Simulation summary

According to r2SCAN with hybrid band edges, the Hf₀.₆Ba₀.₄O₁.₆/4H-SiC insulator-semiconductor interface (remark: a learned potential made the glass; this method failed a lab check: barrier for electrons) has an electron barrier of 0.399 eV.